Computed values

DD-r2SCAN run on A-La2O3, nitrogen–hydrogen defect pair (N_O–H_i), ground-state structure at each charge state q (remark: the pair may not be bound; not checked against measurements) finished: relaxation volume in charge state -2 with the Fermi level at the valence band maximum = 7.8 Å3, Ω_rel for q = -2 with EF at the conduction-band minimum = 6.8 Å3, dΔE_f/dε for (001) in-plane biaxial strain (positive in tension), q = -2, εF = 0 at the VBM = -129 meV/%, slope of defect formation energy vs. tensile strain, uniaxial stress along [100], charge -2, Fermi level at the valence band edge = -25 meV/%
DD-r2SCAN run on cuprite (Cu2O), missing copper atom (V_Cu), ground-state structure at each charge state q (remark: not checked against measurements) finished: relaxation volume in charge state -1 with the Fermi level at the valence band maximum = -8.6 Å3, Ω_rel for q = -1 with EF at the conduction-band minimum = -11.9 Å3, dΔE_f/dε for (001) in-plane biaxial strain (positive in tension), q = -1, εF = 0 at the VBM = 17 meV/%, minimum ∂E_form/∂ε over orientations, uniaxial tension along [110] with lateral relaxation, charge state -1, Fermi level at Ev = 3 meV/%, upper limit over orientations of the formation energy vs. tensile strain slope, uniaxial stress along [110], charge -1, Fermi energy at the valence band edge = 7 meV/%
DFT-r2SCAN run on WSi2 (I4/mmm), germanium-on-tungsten substitution (Ge_W) finished: defect relaxation volume (225-site supercell) = 7.7 Å3, shortest defect–Si distance = 2.67 Å, Bader charge of the Ge defect atom = 0.02 e
RPBE run on Pt (Fm-3m), Si on Pt's site (remark: the same calculation in PBEsol missed its lab check) finished: V_rel = -3.0 Å3, slope of the defect formation energy versus biaxial strain in the (111) plane (tensile positive) = 32 meV/%, strain coefficient of the formation energy for uniaxial stress along [100], tension positive = 7 meV/%
DFT-r2SCAN run on CuAl (C2/m), nickel-on-aluminum substitution (Ni_Al), 2d Wyckoff site of Al, cell setting with β = 125° finished: defect relaxation volume (240-site supercell) = -4.4 Å3, shortest defect–Cu distance = 2.41 Å, Bader charge of the Ni defect atom = -0.74 e
DD-r2SCAN run on Si, nitrogen–tin defect pair (N_Si–Sn_Si), ground-state structure at each charge state q finished: relaxation volume in charge state 0 = -11.5 Å3, rate of change of formation energy with (001) in-plane biaxial tensile strain at charge 0 = 90 meV/%, minimum ∂E_form/∂ε over orientations, uniaxial tension along [110] with lateral relaxation, charge state 0 = -1 meV/%, dE_f/dε for uniaxial stress ∥ [110] (ε > 0 in tension, q = 0, max. over orientations) = 85 meV/%
DFT-PBEsol run on rock-salt TiN (Fm-3m), As on N's site next to a vacancy of N, in the lowest form on its migration path (remark: a rival form or path lies close; not checked against measurements) finished: V_rel = 14.2 Å3
DFT-r2SCAN run on Ir (Fm-3m), vacancy-trapped carbon, carbon with 5 Ir in its first coordination shell (remark: rough, from a coarse k-mesh) finished: V_rel = 2.3 Å3